Computed values

We ran PBEsol on rescaled r2SCAN geometries on Hᵢ in ZrC (No. 225) (lowest-energy site, H coordinated by 1 C, relative to gas-phase H₂) (remark: not checked against measurements) and found that its E_sol (no ZPE) is 0.51 eV and its solution energy including r2SCAN zero-point energy is 0.68 eV.
When O bound to the Ta vacancy in TaC (No. 225) (5-fold Ta-coordinated O, matrix C moved away from the lattice positions, vacancy E_f included, relative to O in O₂(g) and removed Ta in its elemental phase) is calculated with r2SCAN+rVV10 on rescaled r2SCAN geometries (remark: not checked against measurements), the E_sol (no ZPE) is 2.57 eV and the solution energy including r2SCAN zero-point energy is 2.58 eV.
When an added Ru atom in a-TiN (relaxation started from the biggest holes in the network, averaged over sites) is calculated with DFT-r2SCAN (remark: not checked against measurements; a learned potential made the glass; the glass settled further at some sites), the formation energy with μ_Ru = E(bulk Ru) is 0.99 eV.
When an extra Cu atom in amorphous Y2O3 (charge +2, Fermi level at mid-gap, mean over cells' lowest sites) is calculated with DFT-r2SCAN (remark: not checked against measurements; a learned potential made the glass; the glass settled further in some cells), the formation energy with μ_Cu = E(bulk Cu) is 1.14 eV and the incorporation energy relative to an isolated Cu atom is -2.76 eV.
We ran DFT-r2SCAN on Heᵢ in NiSi (No. 62) (most favorable site, He coordination: 4 Si + 6 Ni, reference state: He(g)) (remark: not checked against measurements) and found that its E_sol (no ZPE) is 3.97 eV and its heat of solution with zero-point correction is 4.10 eV.
When one N2 molecule in amorphous hydrogenated silicon nitride (SiN:H) with 20 atomic percent hydrogen (simulation cell Si₄₄N₆₂H₂₆) (most stable location in one simulation box, center-to-nearest-atom distance in undisturbed glass: 2.23 Å, shortest contact: N···H 2.23 Å) is calculated with rev-vdW-DF2 on r2SCAN+rVV10 geometries (remark: not checked against measurements; the glass is a bond-switching model; for the intact gas, which may also react with the glass), the solution energy E_sol (gas-phase reference, negative = bound) is 0.19 eV.
When Cu_Ni in AlNi (No. 221) is calculated with RPBE on r2SCAN geometries (remark: not checked against measurements), the Cu impurity formation energy, referenced to bulk Cu and bulk Ni is 0.76 eV.
When an added Si atom in a-WSi₂ (relaxation started from the biggest holes in the network, averaged over sites) is calculated with RPBE on r2SCAN geometries (remark: not checked against measurements; a learned potential made the glass), the formation energy with μ_Si = E(bulk Si) is 0.40 eV.
When an isolated Mo atom dissolved interstitially in an amorphous Si-rich SiN:H dielectric (H atomic fraction 13%) (charge state q = +3, electron chemical potential at midgap, average over the cells' most stable sites) is calculated with r2SCAN+rVV10 on r2SCAN geometries (remark: not checked against measurements; the glass is a bond-switching model; charge or spin leaves the guest in some cells; an electronic state is unsure), the formation energy with μ_Mo = E(bulk Mo) is 5.50 eV and the incorporation energy relative to an isolated Mo atom is -0.48 eV.
When sp²-bonded amorphous BN with a single Ru interstitial (charge state q = +1, electron chemical potential at midgap, average over the cells' most stable sites) is calculated with r2SCAN+rVV10 on r2SCAN geometries (remark: not checked against measurements; the glass is a bond-switching model; the glass settled further in some cells), the formation energy with μ_Ru = E(bulk Ru) is 2.68 eV and the incorporation energy relative to an isolated Ru atom is -3.99 eV.
When one triplet O2 molecule in porous organosilicate glass (SiCOH) with two methyl groups to three Si (modelled as Si27C18O45H54) (at one cell's lowest site, centred 2.64 Å from the nearest atom of the undisturbed glass, closest contact O to H 2.70 Å) is calculated with PBE0-D3(BJ) on r2SCAN+rVV10 geometries (remark: not checked against measurements; the glass is a bond-switching model; the search can miss sites where the gas takes an electron or reacts), the solution energy E_sol (gas-phase reference, negative = bound) is -0.16 eV.
We ran DFT-r2SCAN on interstitial O in Ni3Si (Pm-3m) (most stable site, O next to 1 Si and 3 Ni, O taken from H2O with release of H2) (remark: not checked against measurements) and found that its E_sol (no ZPE) is 3.48 eV and its heat of solution with zero-point correction is 3.29 eV.